Simulation summary

| crystal | space group | functional | average phonon frequency of the Fe atoms [cm⁻¹] | average phonon frequency of the Ga atoms [cm⁻¹] | average phonon frequency of the Sb atoms [cm⁻¹] | average phonon frequency of the O atoms [cm⁻¹] |
|---|---|---|---|---|---|---|
| FeGaSbO6 | C2/c | r2SCAN+U | 211 | 224 | 224 | 450 |